DFT results

crystal  symmetry  functional  mixing energy relative to Si and Ge in the P63/mmc structure [meV/atom]
Si7Ge  Cm  r2SCAN  4.566